Calculated properties

According to DFT-LDA, intermetallic CoAuCuIn in No. 216 (-2.4% biaxial strain parallel to (110)) has a D(E) averaged from about 0.2 eV below to about 0.2 eV above EF of 0.659 states/eV per atom, an average Fermi velocity of 4.629 10⁵ m/s, a spin polarisation of the electronic states near the Fermi level of -14.50 %, a largest on-site spin moment of 0.309 μ_B and an energy relative to the unstrained structure of 16.77 meV atom⁻¹.
At the r2SCAN meta-GGA level, tungsten nitride (WN) in No. 194 ((0001) biaxial strain, ε∥ = -4.5%, ε⊥ = 0) shows a D(E) averaged from about 0.2 eV below to about 0.2 eV above EF of 0.289 states/eV per atom, an energy relative to the unstrained structure of 139.6 meV atom⁻¹ and an average of the two in-plane principal stresses (tension taken as positive) of -54.80 GPa.
According to LDA (VWN), LiAg in R-3m has a D(E) averaged from about 0.2 eV below to about 0.2 eV above EF of 0.331 states/eV per atom and an average Fermi velocity of 10.07 10⁵ m/s.
According to r2SCAN meta-GGA, InBNAs in No. 156 (remark: doubtful) has a D(E) averaged from about 0.2 eV below to about 0.2 eV above EF of 0.296 states/eV per atom and an average Fermi velocity of 8.286 10⁵ m/s.
At the GGA-PBEsol level, intermetallic TiGa in No. 129 shows a D(E) averaged from about 0.2 eV below to about 0.2 eV above EF of 0.904 states/eV per atom and an average Fermi velocity of 2.716 10⁵ m/s.
According to GGA-PBE, Nb₅C₂N₃ in No. 166 (-1% biaxial strain parallel to (10-10)) (remark: doubtful) has a D(E) averaged from about 0.2 eV below to about 0.2 eV above EF of 0.415 states/eV per atom.
At the GGA-PBEsol level, MnZnTe2 in R3m (on the lattice of CoZnTe2) shows a D(E) averaged from about 0.2 eV below to about 0.2 eV above EF of 0.486 states/eV per atom, an average Fermi velocity of 2.692 10⁵ m/s, a spin polarisation of the electronic states near the Fermi level of -46.01 % and a largest on-site spin moment of 3.867 μ_B.
According to GGA-PBE, intermetallic CoIr in No. 164 has a D(E) averaged from about 0.2 eV below to about 0.2 eV above EF of 0.973 states/eV per atom, an average Fermi velocity of 3.846 10⁵ m/s, a spin polarisation of the electronic states near the Fermi level of 0.46 % and a largest on-site spin moment of 1.641 μ_B.
When Fe4N (Pm-3m) is measured, the ordered moment is 3 μB (perovskite type, for Fe, Fe(e) site). According to DFT-LDA, iron nitride (Fe₄N) in No. 221 has a D(E) averaged from about 0.2 eV below to about 0.2 eV above EF of 1.115 states/eV per atom, a spin polarisation of the electronic states near the Fermi level of 11.17 % and a largest on-site spin moment of 2.888 μ_B.
At the GGA-PBE level, intermetallic Pd₂Zn₃ in No. 123 (in the Pd₂Cu₃ lattice) shows a D(E) averaged from about 0.2 eV below to about 0.2 eV above EF of 0.268 states/eV per atom.
At the GGA-PBEsol level, rock-salt LaP in Fm-3m (remark: doubtful) shows a D(E) averaged from about 0.2 eV below to about 0.2 eV above EF of 0.119 states/eV per atom.
At the GGA-PBE level, platinum nickel germanide (PtNiGe₂) in No. 31 ([010] axis strained by -3%, remaining dimensions unchanged) shows a D(E) averaged from about 0.2 eV below to about 0.2 eV above EF of 0.328 states/eV per atom.